Computed values

At the MS1 level, a 2D sheet of Bi₄Sb₂SeTe₈ shows an IP of 5.24 eV.
At the rSCAN level, ruthenium dinitride (Pnnm, orthorhombic) shows a calculated bandgap of 0.00 eV.
According to r²SCAN, K₂BC₃N₃(010) (Fdd2, orthorhombic) (slab thickness = 13.3 Å) has a conduction band minimum below the vacuum level of 1.24 eV.
At the optB88-vdW level, the (010) surface of Ti3Se4 (C2/m) (3.5 Å film) (remark: doubtful: it includes the strain energy of another functional's geometry) shows a surface formation energy of 0.63 J m-2.
At the r²SCAN level, vanadium substituting for aluminum in Ti₅Al₂C₃ MAX phase (sublattice concentration 1/8) shows a N(E) within ~0.4 eV of E_F of 0.400 states/eV per atom, a spin polarisation in the vicinity of the Fermi level of 1.55 %, a net μ_spin per cell of 2.793 μB and a maximum atom-resolved spin moment of 2.248 μB.
At the rVV10 level, a neutral vacant tellurium site (site 4 of 4) in ordered PbSe₀.₃₇₅Te₀.₆₂₅ (P-4m2, tetragonal) (relative to the pure elements, supercell of 32 atoms) (remark: doubtful: it includes the strain energy of another functional's geometry) shows a ΔE_f of 1.76 eV.
According to PET-MAD-S 1.6 (machine-learned potential), Ru₂ZnAl₃ (P4/mmm, tetragonal) has a V/N of 13.6 Å³ per atom.
At the r²SCAN level, NbWMo₃(110) (I4mm, tetragonal) (slab thickness = 4.5 Å) shows a workfunction of 4.44 eV.
According to r2SCAN+SOC, Na substituting for Sr in Sr2Ag4GaSn3 (C222) (1 in 6) has a N(E) within ~0.4 eV of E_F of 0.457 states/eV per atom.
According to HSE, bromine substituting for chlorine in Sn₂F₃Cl (P2₁3, cubic) (sublattice concentration 1/4) has a calculated maximum gap around the Fermi energy of 4.342 eV and a calculated energy gap between occupied and unoccupied states of 4.342 eV.
According to r2SCAN-L, NbV₃Mo₂Si₄ (Amm2, orthorhombic) (remark: doubtful: it includes the strain energy of another functional's geometry) has a ΔE_f of -0.40 eV/atom.
According to GGA-PBEsol, Co₃ZnGa₂ (P4/mmm, tetragonal) has a B_0 of 196 GPa.